DFT results

| Compound | Case | Functional | Remark | Log10 of the reverse rate constant in s⁻¹ (250 °C) |
|---|---|---|---|---|
| bare W(110) slab | reaction HfCp(NMe2)3 → C11H22HfN3* + H* (by C-H scission; HfCp(NMe2)3 = (cyclopentadienyl)tris(dimethylamido)hafnium) at a full inhibitor layer of ethanethiol (bound by EtSH → C2H5S* + ½ H2; 6.1 per nm²), 1.48 nm² supercell, gas pressure 10 Pa | transition-state theory on r²SCAN+rVV10 | not checked against measurements; a product has no bond to the surface, and might desorb; an unconfirmed saddle; with estimated vibrations | -4.0 |